{"formula": "monoclinic titanium tantalum carbide (Ti3TaC)", "sg": "C2/m, #12", "case": "substitutional B impurity at the C site (BC), 1 in 6", "xc": "SOGGA11", "electronic density of states near the Fermi level (within about 0.4 eV) [states/eV per atom]": 0.990}
{"formula": "cubic Pt3Al", "xc": "hybrid DFT (HSE06)", "electronic density of states near the Fermi level (within about 0.4 eV) [states/eV per atom]": 0.482}